Simulation summary

crystal  space group  case  method  remark  formation energy [eV]
La5PSe4  I4/mmm  neutral phosphorus interstitial, 30-atom cell, μ_i = μ_i(pure element)  GGA-PBEsol  -  1.49
In4Ga3P2As5  R3m  neutral vacancy on the arsenic sublattice (site 1 of 5), 42-atom cell, μ_i = μ_i(pure element)  DFT-LDA  doubtful: it includes the strain energy of another functional's geometry  2.40
Sc6Ru5Fe  Immm  neutral Sc-on-Ru antisite (site 2 of 3), 24-atom cell, from the pure elements  GGA-PBEsol  -  0.85
SrPdSb  I41md  neutral vacancy on the strontium sublattice, 30-atom cell, μ_i = μ_i(pure element)  r²SCAN+SOC  doubtful: it includes the strain energy of another functional's geometry  4.13
AuSbS2  P-1  neutral vacancy on the sulfur sublattice (site 2 of 2), 32-atom cell, μ_i = μ_i(pure element)  mBEEF  doubtful: it includes the strain energy of another functional's geometry  1.37
PdAl5  I4/mcm  neutral vacancy on the aluminum sublattice (10-fold site), Al-rich environment, 48 atoms per supercell  SevenNet-0 (machine-learned potential)  -  0.35
MgZnGa2Al2O8  Imm2  neutral O vacancy (next to 2 Al, 1 Ga and 1 Mg), 28-atom cell, from the pure elements  r²SCAN  -  6.60
Au5Ag2Zn5  C2/m  neutral vacancy on the gold sublattice (next to 2 Ag, 3 Au and 7 Zn), 36-atom cell, μ_i = μ_i(pure element)  optB88-vdW  doubtful: it includes the strain energy of another functional's geometry  0.58
KCr4O8  I4/m  neutral vacancy on the chromium sublattice, 26-atom cell, μ_i = μ_i(pure element)  r²SCAN  doubtful  7.67
V6MoFe  P4/mmm  neutral vacancy on the molybdenum sublattice, 32-atom cell, μ_i = μ_i(pure element)  r²SCAN  -  3.77
YSc4AlN6  P3m1  neutral vacancy on the yttrium sublattice, 48-atom cell, μ_i = μ_i(pure element)  HSE  doubtful: it includes the strain energy of another functional's geometry  9.68
VF3  Pm-3m  neutral V interstitial, 32-atom cell, F-rich  GGA-PBEsol  -  14.74